Computed values

With TASK on r²SCAN geometries, we obtain for SiGe (F-43m) with B on 6.25% of the Si sites (1.5×10²¹ cm⁻³) (ordered alloy, periodic array of neutral dopants, at the undoped r2SCAN lattice, no spin-orbit coupling) (remark: not checked against measurements) an E_VBM − E_F of the pure host at equal hole concentration with a homogeneous compensating background charge of 0.499 eV.
With r2SCAN, we obtain for Ge (Fd-3m) with B on 3.12% of the Ge sites (1.4×10²¹ cm⁻³) (periodic array of neutral dopants, at the undoped r2SCAN lattice, no spin-orbit coupling, conduction band edge taken at L) (remark: not checked against measurements) an energy difference between the valence band edge and the Fermi level (E_v − E_F) of 0.483 eV and a Fermi level position below the conduction band minimum of 0.875 eV.
Calculations on heavily thallium-doped SiGe (F-43m, 1.5×10²¹ dopant atoms/cm³ on 6.25% of the germanium sites) (ordered alloy, periodic array of neutral dopants, at the undoped r2SCAN lattice, no spin-orbit coupling) with LAK on r²SCAN geometries (remark: not checked against measurements) yield an E_VBM − E_F of the pure host at equal hole concentration with a homogeneous compensating background charge of 0.440 eV.
Calculations on heavily B-doped 4H-SiC (P6_3mc) with 6.25% substitution on the Si sublattice (3.0×10²¹ cm⁻³) (periodic array of neutral dopants, site beside 4 C (hexagonal), at the undoped r2SCAN lattice, site symmetry 3m, no spin-orbit coupling) with r2SCAN (remark: not checked against measurements; another form is close in energy, and other methods may prefer it) yield an E_VBM − E_F of the pure host at equal hole concentration with a homogeneous compensating background charge of 0.331 eV.
With r2SCAN, we obtain for Be-doped InAs (F-43m, 6.6×10²⁰ cm⁻³, 3.7% of In sites substituted) (periodic array of neutral dopants, at the undoped r2SCAN+rVV10 lattice, no spin-orbit coupling) (remark: not checked against measurements) an energy difference between the valence band edge and the Fermi level (E_v − E_F) of 0.191 eV and a Fermi level position below the conduction band minimum of 0.368 eV.
With LAK on r²SCAN geometries, we obtain for Si₃Ge (P-4m2) doped with aluminum to 7.5×10²⁰ cm⁻³ (6.25% of the germanium sites) (ordered alloy, periodic array of neutral dopants, at the undoped r2SCAN lattice, no spin-orbit coupling) (remark: not checked against measurements) a hole Fermi energy E_v − E_F of the undoped host at equal hole density in the rigid-band approximation of 0.279 eV and a N(E_F) of the undoped host with rigid bands at the same hole concentration of 4.5e+21 per eV per cm³.
With TASK on r²SCAN geometries, we obtain for 4H-SiC (P63mc) with B on 2.08% of the C sites (1.0×10²¹ cm⁻³) (periodic array of neutral dopants, site beside 4 Si (quasi-cubic), at the undoped r2SCAN lattice, site symmetry 3m, no spin-orbit coupling) (remark: not checked against measurements; another form is close in energy, and other methods may prefer it) an E_VBM − E_F of the pure host at equal hole concentration with a homogeneous compensating background charge of 0.167 eV.
With r2SCAN, we obtain for In-doped SiGe (F-43m, 7.3×10²⁰ cm⁻³, 3.12% of Si sites substituted) (ordered alloy, periodic array of neutral dopants, at the undoped r2SCAN lattice, no spin-orbit coupling) (remark: not checked against measurements) a hole Fermi energy E_v − E_F of the undoped host at equal hole density in the rigid-band approximation of 0.296 eV and a N(E_F) of the undoped host with rigid bands at the same hole concentration of 4e+21 per eV per cm³.
With r2SCAN, we obtain for SiGe (F-43m) with Ga on 1.56% of the Ge sites (3.7×10²⁰ cm⁻³) (ordered alloy, periodic array of neutral dopants, at the undoped r2SCAN lattice, no spin-orbit coupling) (remark: not checked against measurements) an energy difference between the valence band edge and the Fermi level (E_v − E_F) of 0.188 eV and a Fermi level position below the conduction band minimum of 0.927 eV.
With TASK on r²SCAN+rVV10 geometries, we obtain for 2H-MoTe2 (P63/mmc) with Ta on 12.5% of the Mo sites (1.6×10²¹ cm⁻³) (bulk layered crystal, periodic array of neutral dopants, at the undoped r2SCAN+rVV10 lattice, no spin-orbit coupling) (remark: not checked against measurements) a hole Fermi energy E_v − E_F of the undoped host at equal hole density in the rigid-band approximation of 0.224 eV and a N(E_F) of the undoped host with rigid bands at the same hole concentration of 1.6e+22 per eV per cm³.
Calculations on Ga-doped SiGe (F-43m, 7.3×10²⁰ cm⁻³, 3.12% of Si sites substituted) (ordered alloy, periodic array of neutral dopants, at the undoped r2SCAN lattice, no spin-orbit coupling) with HSE06 on r²SCAN geometries (remark: not checked against measurements) yield a hole Fermi energy E_v − E_F of the undoped host at equal hole density in the rigid-band approximation of 0.291 eV and a N(E_F) of the undoped host with rigid bands at the same hole concentration of 4e+21 per eV per cm³.
Calculations on Ta-doped 2H-WS₂ (P63/mmc) with 2% of W sites substituted (3.7×10²⁰ cm⁻³) (bulk layered crystal, periodic array of neutral dopants, at the undoped r2SCAN+rVV10 lattice, no spin-orbit coupling) with r²SCAN on r²SCAN+rVV10 geometries (remark: not checked against measurements) yield a hole Fermi energy E_v − E_F of the undoped host at equal hole density in the rigid-band approximation of 0.268 eV and a N(E_F) of the undoped host with rigid bands at the same hole concentration of 2.1e+21 per eV per cm³.
Calculations on Ge (Fd-3m) with B on 0.463% of the Ge sites (2.0×10²⁰ cm⁻³) (periodic array of neutral dopants, at the undoped r2SCAN lattice, no spin-orbit coupling, conduction band edge taken at L) with r2SCAN (remark: not checked against measurements) yield an energy difference between the valence band edge and the Fermi level (E_v − E_F) of 0.152 eV and a Fermi level position below the conduction band minimum of 0.592 eV.
Calculations on InP (F-43m) with Be on 6.25% of the In sites (1.2×10²¹ cm⁻³) (periodic array of neutral dopants, at the undoped r2SCAN+rVV10 lattice, no spin-orbit coupling) with TASK on r²SCAN geometries (remark: not checked against measurements) yield an E_VBM − E_F of the pure host at equal hole concentration with a homogeneous compensating background charge of 0.283 eV.
Calculations on 2H-MoSe2 (P63/mmc) with V on 12.5% of the Mo sites (2.0×10²¹ cm⁻³) (bulk layered crystal, periodic array of neutral dopants, at the undoped r2SCAN+rVV10 lattice, no spin-orbit coupling) with TASK on r²SCAN+rVV10 geometries (remark: not checked against measurements; the sampled k-points may miss some valleys) yield an E_VBM − E_F of the pure host at equal hole concentration with a homogeneous compensating background charge of 0.479 eV.
With r2SCAN, we obtain for bulk Ge (Fd-3m) containing Tl_Ge defects at a site fraction of 0.781% (3.4×10²⁰ cm⁻³) (periodic array of neutral dopants, at the undoped r2SCAN lattice, no spin-orbit coupling, conduction band edge taken at L) (remark: not checked against measurements) an energy difference between the valence band edge and the Fermi level (E_v − E_F) of 0.206 eV and a Fermi level position below the conduction band minimum of 0.576 eV.
With TASK on r²SCAN geometries, we obtain for crystalline silicon (Fd-3m) doped to 1.5×10²¹ cm⁻³ with substitutional indium (3.12 atomic percent) (periodic array of neutral dopants, at the undoped r2SCAN lattice, no spin-orbit coupling) (remark: not checked against measurements) an energy difference between the valence band edge and the Fermi level (E_v − E_F) of 0.384 eV and a Fermi level position below the conduction band minimum of 1.193 eV.
With HSE06 on r²SCAN geometries, we obtain for Si₃Ge (P-4m2) doped with indium to 7.5×10²⁰ cm⁻³ (6.25% of the germanium sites) (ordered alloy, periodic array of neutral dopants, at the undoped r2SCAN lattice, no spin-orbit coupling) (remark: not checked against measurements) an energy difference between the valence band edge and the Fermi level (E_v − E_F) of 0.268 eV and a Fermi level position below the conduction band minimum of 1.034 eV.
With LAK on r²SCAN geometries, we obtain for heavily Al-doped 4H-SiC (P6_3mc) with 6.25% substitution on the Si sublattice (3.0×10²¹ cm⁻³) (periodic array of neutral dopants, site beside 4 C (hexagonal), at the undoped r2SCAN lattice, site symmetry 3m, no spin-orbit coupling) (remark: not checked against measurements; another form is close in energy, and other methods may prefer it) a hole Fermi energy E_v − E_F of the undoped host at equal hole density in the rigid-band approximation of 0.338 eV and a N(E_F) of the undoped host with rigid bands at the same hole concentration of 1.4e+22 per eV per cm³.
With HSE06 on r²SCAN geometries, we obtain for 3C-SiC (F-43m) with B on 3.12% of the Si sites (1.5×10²¹ cm⁻³) (periodic array of neutral dopants, at the undoped r2SCAN lattice, no spin-orbit coupling) (remark: not checked against measurements) a hole Fermi energy E_v − E_F of the undoped host at equal hole density in the rigid-band approximation of 0.164 eV and a N(E_F) of the undoped host with rigid bands at the same hole concentration of 1.3e+22 per eV per cm³.
With HSE06 on r²SCAN geometries, we obtain for Mg-doped InP (F-43m, 7.3×10²⁰ cm⁻³, 3.7% of In sites substituted) (periodic array of neutral dopants, at the undoped r2SCAN+rVV10 lattice, no spin-orbit coupling) (remark: not checked against measurements) an energy difference between the valence band edge and the Fermi level (E_v − E_F) of 0.201 eV and a Fermi level position below the conduction band minimum of 1.624 eV.
With TASK on r²SCAN geometries, we obtain for SiGe (F-43m) with In on 0.926% of the Si sites (2.2×10²⁰ cm⁻³) (ordered alloy, periodic array of neutral dopants, at the undoped r2SCAN lattice, no spin-orbit coupling) (remark: not checked against measurements) a hole Fermi energy E_v − E_F of the undoped host at equal hole density in the rigid-band approximation of 0.153 eV and a N(E_F) of the undoped host with rigid bands at the same hole concentration of 2.2e+21 per eV per cm³.
Calculations on 2H-WS2 (P63/mmc) with P on 6.25% of the S sites (2.3×10²¹ cm⁻³) (bulk layered crystal, periodic array of neutral dopants, at the undoped r2SCAN+rVV10 lattice, no spin-orbit coupling) with TASK on r²SCAN+rVV10 geometries (remark: not checked against measurements) yield an E_VBM − E_F of the pure host at equal hole concentration with a homogeneous compensating background charge of 0.757 eV.
Calculations on V-doped 2H-WSe₂ (P63/mmc) with 3.12% of W sites substituted (5.0×10²⁰ cm⁻³) (bulk layered crystal, periodic array of neutral dopants, at the undoped r2SCAN+rVV10 lattice, no spin-orbit coupling) with TASK on r²SCAN+rVV10 geometries (remark: not checked against measurements) yield a hole Fermi energy E_v − E_F of the undoped host at equal hole density in the rigid-band approximation of 0.265 eV and a N(E_F) of the undoped host with rigid bands at the same hole concentration of 4.3e+21 per eV per cm³.
With r2SCAN, we obtain for zinc-blende SiC (3C, F-43m) with 3.7% Ga substitution on the Si sublattice (1.8×10²¹ dopants/cm³) (periodic array of neutral dopants, at the undoped r2SCAN lattice, no spin-orbit coupling) (remark: not checked against measurements) a hole Fermi energy E_v − E_F of the undoped host at equal hole density in the rigid-band approximation of 0.180 eV and a N(E_F) of the undoped host with rigid bands at the same hole concentration of 1.4e+22 per eV per cm³.
Calculations on 2H-WS2 (P63/mmc) with P on 2.08% of the S sites (7.7×10²⁰ cm⁻³) (bulk layered crystal, periodic array of neutral dopants, at the undoped r2SCAN+rVV10 lattice, no spin-orbit coupling) with r²SCAN on r²SCAN+rVV10 geometries (remark: not checked against measurements) yield a hole Fermi energy E_v − E_F of the undoped host at equal hole density in the rigid-band approximation of 0.424 eV and a N(E_F) of the undoped host with rigid bands at the same hole concentration of 3.1e+21 per eV per cm³.
Calculations on V-doped 2H-MoS₂ (P63/mmc) with 4.17% of Mo sites substituted (7.7×10²⁰ cm⁻³) (bulk layered crystal, periodic array of neutral dopants, at the undoped r2SCAN+rVV10 lattice, no spin-orbit coupling) with r²SCAN on r²SCAN+rVV10 geometries (remark: not checked against measurements) yield an E_VBM − E_F of the pure host at equal hole concentration with a homogeneous compensating background charge of 0.380 eV.
With LAK on r²SCAN geometries, we obtain for 4H-SiC (space group P6₃mc) with 1.56% of the Si atoms replaced by B (7.6×10²⁰ cm⁻³) (periodic array of neutral dopants, site beside 4 C (hexagonal), at the undoped r2SCAN lattice, site symmetry 3m, no spin-orbit coupling) (remark: not checked against measurements; another form is close in energy, and other methods may prefer it) an E_VBM − E_F of the pure host at equal hole concentration with a homogeneous compensating background charge of 0.137 eV.
With HSE06 on r²SCAN geometries, we obtain for Si₃Ge:In (P-4m2, 4.17% of Si sites, [In] = 1.5×10²¹ cm⁻³) (ordered alloy, periodic array of neutral dopants, site beside 2 Si and 2 Ge, at the undoped r2SCAN lattice, site symmetry mm2, no spin-orbit coupling) (remark: not checked against measurements; another form is close in energy, and other methods may prefer it) a hole Fermi energy E_v − E_F of the undoped host at equal hole density in the rigid-band approximation of 0.423 eV and a N(E_F) of the undoped host with rigid bands at the same hole concentration of 5.9e+21 per eV per cm³.
With TASK on r²SCAN geometries, we obtain for Ge-doped GaAs (F-43m, 3.4×10²⁰ cm⁻³, 1.56% of As sites substituted) (periodic array of neutral dopants, at the undoped r2SCAN lattice, no spin-orbit coupling) (remark: not checked against measurements) an E_VBM − E_F of the pure host at equal hole concentration with a homogeneous compensating background charge of 0.151 eV.
Calculations on 2H-MoSe₂ (P63/mmc) containing 2.0×10²¹ cm⁻³ substitutional As_Se defects (6.25% of Se sites) (bulk layered crystal, periodic array of neutral dopants, at the undoped r2SCAN+rVV10 lattice, no spin-orbit coupling) with LAK on r²SCAN+rVV10 geometries (remark: not checked against measurements; the sampled k-points may miss some valleys) yield an E_VBM − E_F of the pure host at equal hole concentration with a homogeneous compensating background charge of 0.471 eV.
With LAK on r²SCAN geometries, we obtain for B-doped SiGe (F-43m, 3.7×10²⁰ cm⁻³, 1.56% of Si sites substituted) (ordered alloy, periodic array of neutral dopants, at the undoped r2SCAN lattice, no spin-orbit coupling) (remark: not checked against measurements) a hole Fermi energy E_v − E_F of the undoped host at equal hole density in the rigid-band approximation of 0.187 eV and a N(E_F) of the undoped host with rigid bands at the same hole concentration of 3.1e+21 per eV per cm³.